Q: What does LDA give for GaAlNP in P1 (remark: doubtful: it includes the strain energy of another functional's geometry)?
A: The energy relative to the composition-weighted average of Al2NP and Ga2NP in their R3m forms is -22.43 meV per atom.